Simulation summary

We ran DFT-r2SCAN on K2IrH2F8 [P21/c] and found that its Ir-site V_zz is -31.6 ×10²¹ V/m² and its quadrupole asymmetry parameter for iridium is 0.07. We ran DFT-r2SCAN on the 193Ir Mössbauer spectrum of La8IrPt2C [P2/m] and found that its ΔE_Q(Ir) is 1.16 mm/s, its Ir-site V_zz is 6.69 ×10²¹ V/m² and its quadrupole asymmetry parameter for iridium is 0.88. We ran DFT-r2SCAN on CaLa2Ru [R3m] and found that its worst-axis resistivity scaling figure of merit ρ_0 × λ is 37.0 ×10⁻¹⁶ Ω m² and its transport spin polarization is 11 %. We ran DFT-r2SCAN on 189Os Mössbauer spectroscopy of ordered Cs1.5Rb0.5OsO4 [P-3m1] and found that its eQV_zz(Os) is -1.48 mm/s, its Os-site V_zz is -2.08 ×10²¹ V/m² and its quadrupole asymmetry parameter for osmium is 0.01. When MnCo5 [P-62m] is calculated with r²SCAN + SOC, the manganese orbital moment m_orb for S ∥ c is 0.019 μ_B and the μ_orb of Mn (spins ∥ a) is 0.019 μ_B. When FeNpI6 [P-31m] is calculated with r²SCAN+U+rVV10, the mean net atomic charge of Fe from Bader analysis is 1.03 e, the mean net atomic charge of Np from Bader analysis is 1.88 e and the mean net atomic charge of I from Bader analysis is -0.48 e. We ran DFT-r2SCAN on YScSb [P4/nmm] and found that its T_Curie is 75 K. We ran GW (G0W0 from r²SCAN) on LiYb2Cl5 [C2/c] and found that its calculated E_g is 3.90 eV. We ran DFT-r2SCAN on the 193Ir Mössbauer spectrum of NdIr2 [Fd-3m] and found that its ΔE_Q(Ir) is -3.46 mm/s, its Ir-site V_zz is -22.4 ×10²¹ V/m² and its quadrupole asymmetry parameter for iridium is 0.00. When anhydrite III (calcium sulphate) [P6422] (at 300 K) is calculated with DFT-r2SCAN, the κ_L,c is 3.8 W m⁻¹ K⁻¹. When CaSO4 (anhydrite, Cmcm) is measured, the thermal conductivity is 5.1 W/(m K). When 193Ir Mössbauer spectroscopy of SrIrF6·2H2O [P21/c] is calculated with DFT-r2SCAN, the ΔE_Q(Ir) is -6.63 mm/s, the Ir-site V_zz is -43.0 ×10²¹ V/m² and the quadrupole asymmetry parameter for iridium is 0.05. We ran r²SCAN + SOC on Ti2Co2In [Immm] and found that its anisotropy constant K is 0.19 MJ/m³ and its E_MCA is 0.046 meV per magnetic atom.